Computed values

Formula  Case  Theory  Remark  Result
gaseous MoMe  name: methylmolybdenum  G0W0@ωB97X-D3(BJ)//ωB97X-D3(BJ)  not checked against measurements  electron binding energy of occupied level 1, numbered downward from the highest with degenerate levels taken together 7.4 eV; electron binding energy of occupied level 2, numbered downward from the highest with degenerate levels taken together 8.0 eV; electron binding energy of occupied level 3, numbered downward from the highest with degenerate levels taken together 8.3 eV; electron binding energy of occupied level 4, numbered downward from the highest with degenerate levels taken together 9.3 eV; electron binding energy of occupied level 5, numbered downward from the highest with degenerate levels taken together 9.8 eV; electron binding energy of occupied level 6, numbered downward from the highest with degenerate levels taken together 13.2 eV
gaseous PdCl2(tmeda)  name: dichloro(tetramethylethylenediamine)palladium  G0W0@ωB97X-D3(BJ)//ωB97X-D3(BJ)  not checked against measurements  electron binding energy of occupied level 1, numbered downward from the highest with degenerate levels taken together 8.6 eV; electron binding energy of occupied level 2, numbered downward from the highest with degenerate levels taken together 8.8 eV; electron binding energy of occupied level 3, numbered downward from the highest with degenerate levels taken together 8.9 eV; electron binding energy of occupied level 4, numbered downward from the highest with degenerate levels taken together 8.9 eV; electron binding energy of occupied level 5, numbered downward from the highest with degenerate levels taken together 10.3 eV; electron binding energy of occupied level 6, numbered downward from the highest with degenerate levels taken together 10.5 eV
gaseous Ga(NEt2)3  name: tris(diethylamido)gallium  G0W0@ωB97X-D3(BJ)//ωB97X-D3(BJ)  -  electron binding energy of occupied level 1, numbered downward from the highest with degenerate levels taken together 7.6 eV
gaseous SbH2(vinyl)  name: dihydrido(vinyl)antimony  G0W0@ωB97X-D3(BJ)//ωB97X-D3(BJ)  -  electron binding energy of occupied level 1, numbered downward from the highest with degenerate levels taken together 9.4 eV